Simulation summary

According to vdW-DF-cx, a neutral missing W atom (v(W)) (site 1 of 2) in W₃MoS₈ (Imm2) (24-atom supercell, referenced to the pure elements) has an E_f of 6.53 eV.

At the DFT (LDA) level, a (0001) film of Cu (about 14 Å thick) shows a DOS within ~0.2 eV of E_F of 0.311 states/eV per atom.

At the LAK level, the (110) surface of zinc-blende InSb (F-43m) (9.2 Å film) shows a CBM depth below vacuum of 3.68 eV. Experiment gives it an electron affinity of 4.59 eV (single crystal, (110) face, photoelectric threshold minus gap).

At the DFT-PBEsol level, Ni₂Al₅ (1 0 0) (C2/m) (t_film = 13.3 Å) shows an average nearest-neighbor distance of 2.436 angstrom, a distance between the top and bottom atomic planes of the slab of 12.23 angstrom and a minimum interatomic distance of 2.385 angstrom.

According to revPBE, a neutral Sn antisite on the Se site (Sn(Se)) in SnCdSeTe (R3m) (28-atom host supercell) has a DOS within ~0.4 eV of E_F of 0.230 states/eV per atom.

According to PET-OMat-S (machine-learned potential), Ga substituting for Al in RbKAl2F8 (Cmmm) (1 in 4) has a substitution energy of 3.81 eV.

At the GFN1-xTB (tight binding) level, a neutral Si vacancy (site 7 of 7) in SnSi11 (R3) (24-atom cell) shows a calculated energy of the lowest unoccupied state relative to the highest occupied state of 0.000 eV.

According to DFT-HSE06, a neutral Li vacancy (site 3 of 8) in Li16TaNbP8O (R3) (27-atom cell) has a calculated widest gap in the density of states around E_F of 2.005 eV, a calculated energy of the lowest unoccupied state relative to the highest occupied state of 0.000 eV, a M_tot per cell of 1 Bohr magnetons and a maximum site-projected spin moment of 0.122 Bohr magnetons.

At the DFT-PBEsol level, TiVO₄ (0 1 0) (Cmmm) (t_film = 9.9 Å) shows a work function of 5.32 eV.

According to DFT (LDA), GeBiSbTe₄ (R3m) has a calculated electronic band gap of 0.45 eV. Measurements on GeBiSbTe4 (trigonal, R-3m) find a band gap of 0.2 eV.

According to PBE+D3, an Al atom occupying a Si lattice site (Al(Si)) (site 1 of 2) in GeSi₃O₈ (P2/m) (on 1 of 12 sublattice sites) has a calculated widest gap in the density of states around E_F of 3.873 eV and a calculated energy of the lowest unoccupied state relative to the highest occupied state of 0.000 eV.

At the SevenNet-0+D3(BJ) (machine-learned potential) level, a neutral missing O atom (v(O)) (next to 5 Mg and 1 Zn) in Mg₅ZnO₆ (C2/m) (36-atom supercell, referenced to the pure elements) shows an E_f of 6.81 eV.

At the PET-MAD-S 1.6 (machine-learned potential) level, the (11-20) surface of Y2ClF (R3m) (7.4 Å film) shows a surface energy γ of 0.73 J m⁻².

According to DFT (LDA), Si₃SnC₂ (P321) has an electron effective mass of 0.41 mₑ.

According to EAM (force field), Cu5Al (P2/m) has an incompressibility of 146 GPa.

At the DFT-r2SCAN level, a (110)-oriented film of InP (around 8 angstroms thick, outermost phosphorus swapped out for antimony) shows a CBM depth below vacuum of 3.64 eV.

At the DFT-PBEsol level, In₅As₂Sb₃ (112̄0) (R3m) (t_film = 4.5 Å) shows an E_vac − E_VBM of 4.92 eV.

According to DFT-r2SCAN, the (010) surface of SrSnS2 (P21/c) (5.8 Å film) has a surface energy γ of 0.28 J m⁻².

According to DFT-PBEsol, a Cd atom occupying an Ag lattice site (Cd(Ag)) (next to 10 Ag and 2 Cu) in Ag₄Cu₃Al (Pmm2) (6.25% Cd doping) has a lattice constant a of 2.827 angstrom, a b-axis lattice constant of 8.780 angstrom, a unit-cell edge length c of 4.708 angstrom, a ⟨d⟩ from the doped site to its 12 NNs of 2.808 angstrom and a relative change in volume per atom of 0.590 %.

At the PET-OMat-S (machine-learned potential) level, the (100) surface of CoNi2 (C2/m) (12.0 Å film) shows a surface energy γ of 2.16 J m⁻².

According to PET-OMat-S (machine-learned potential), MnFeNi₂ (1 1 0) (Pmmm) (t_film = 8.3 Å) has a surface energy γ of 1.90 J m⁻².

According to HSE06@PBE, α-cristobalite SiO₂ (1 0 0) (t_film = 7.6 Å) has a calculated electronic band gap of 7.57 eV. In the lab, bulk SiO2 (amorphous, fused silica) shows a band gap of 9.0 eV (298 K).

At the DFT-PBEsol level, a W atom occupying a Hf lattice site (W(Hf)) in HfMoN₂ (P3m1) (on 1 of 9 sublattice sites) shows a DOS within ~0.4 eV of E_F of 0.510 states/eV per atom.

At the PBE+D3(BJ) level, an ultrathin sheet of WVS₃Te (Pmn2₁) (1L) shows a cleavage energy of 0.62 J m⁻².